With r2SCAN+rVV10, we obtain for Rb3Sc3NpS8 in R-3m an effective mass of electrons of 3.60 m₀.